DFT results

Within rev-vdW-DF2, CH₂NH adsorbed on the Mo(110) surface is found to have a minimum adsorbate–surface C–Mo distance of 2.29 angstrom, a minimum adsorbate–surface H–Mo distance of 2.05 angstrom, a minimum adsorbate–surface N–Mo distance of 2.11 angstrom, a length of the longest C-H bond within the adsorbed species of 1.16 angstrom, a C–N bond length in the adsorbate of 1.46 angstrom and a N–H bond length in the adsorbate of 1.02 angstrom.